DFT results

zinc-blende BeSe, temperature: 300, mass of: Be, mass: 3.0 / Boltzmann equation in r2SCAN+rVV10, with Be's mass set to 3 / share of κ_lat due to interband phonon tunnelling at 300 K (r2SCAN, Boltzmann equation, mass substitution on one element): 0.43 % / four-phonon contribution to the total scattering rate of heat-carrying phonons at 300 K with one element's mass modified (BTE, r2SCAN): 2.8 % / Λ50 at 300 K (phonon BTE, r2SCAN, mass of one element changed): 247.1 nm / κL along a at 300 K (BTE, r2SCAN, one element's mass modified): 107.05 W/(m K) / b-direction κph at 300 K from the Peierls–Boltzmann equation at the r²SCAN level, with one element assigned a different atomic mass: 107.05 W/(m K) / κL along c at 300 K (r2SCAN BTE, mass of one atomic species changed): 107.05 W/(m K)
Li₅SrMgBi₂Sb (R3m), temperature: 300, mass of: Sb, mass: 209.0 / Boltzmann equation in r2SCAN+rVV10, with Sb's mass set to 209 (remark: relaxed again to a volume 9% larger than its try's) / share of κ_lat due to interband phonon tunnelling at 300 K (r2SCAN, Boltzmann equation, mass substitution on one element): 11.57 % / four-phonon contribution to the total scattering rate of heat-carrying phonons at 300 K with one element's mass modified (BTE, r2SCAN): 21.5 % / Λ50 at 300 K (phonon BTE, r2SCAN, mass of one element changed): 29.5 nm / κL along a at 300 K (BTE, r2SCAN, one element's mass modified): 1.93 W/(m K) / b-direction κph at 300 K from the Peierls–Boltzmann equation at the r²SCAN level, with one element assigned a different atomic mass: 1.93 W/(m K) / κL along c at 300 K (r2SCAN BTE, mass of one atomic species changed): 1.33 W/(m K)
Al₂SiO₅ (I4₁/amd), temperature: 300, mass of: O, mass: 8.0 / Boltzmann equation in r2SCAN, with O's mass set to 8 / share of κ_lat due to interband phonon tunnelling at 300 K (r2SCAN, Boltzmann equation, mass substitution on one element): 4.07 % / four-phonon contribution to the total scattering rate of heat-carrying phonons at 300 K with one element's mass modified (BTE, r2SCAN): 6.6 % / Λ50 at 300 K (phonon BTE, r2SCAN, mass of one element changed): 36.1 nm / κL along a at 300 K (BTE, r2SCAN, one element's mass modified): 28.18 W/(m K) / b-direction κph at 300 K from the Peierls–Boltzmann equation at the r²SCAN level, with one element assigned a different atomic mass: 28.18 W/(m K) / κL along c at 300 K (r2SCAN BTE, mass of one atomic species changed): 10.99 W/(m K)
Cs₂Ag₂Cu₂TaVTe₈ (P2), temperature: 300, mass of: Cs, mass: 10.0 / Boltzmann equation in r2SCAN+rVV10, with Cs's mass set to 10 / share of κ_lat due to interband phonon tunnelling at 300 K (r2SCAN, Boltzmann equation, mass substitution on one element): 4.95 % / four-phonon contribution to the total scattering rate of heat-carrying phonons at 300 K with one element's mass modified (BTE, r2SCAN): 16.0 % / Λ50 at 300 K (phonon BTE, r2SCAN, mass of one element changed): 25.8 nm / κL along a at 300 K (BTE, r2SCAN, one element's mass modified): 1.69 W/(m K) / b-direction κph at 300 K from the Peierls–Boltzmann equation at the r²SCAN level, with one element assigned a different atomic mass: 1.46 W/(m K) / κL along c at 300 K (r2SCAN BTE, mass of one atomic species changed): 0.41 W/(m K)